InGaZnO4 (amorphous), O atom (bonded to 1 In, 1 Ga and 2 Zn at 1.89 to 2.30 Å), defect-free, melt-quenched sample 3 / r2SCAN with semicore states (remark: such values missed their lab check; a learned potential made the glass) / quadrupole coupling C_Q of ¹⁷O: 3.03 MHz